Calculated properties

Crystal, Symmetry, System, Theory, Result
Fe4Co5Pt, Cmmm, -, PBE, magnetic moment 1.9 μB/atom
SiGe2N4, P21/m, +3% biaxial strain in the (010) plane, PBEsol, unit cell dimension a 8.115 Å; length of lattice vector b 2.988 Å; lattice parameter c 8.148 Å; density 4.434 g cm⁻³; mean nearest-neighbour (NN) spacing 1.801 Å; minimum first-shell coordination distance d_min of Ge 1.841 Å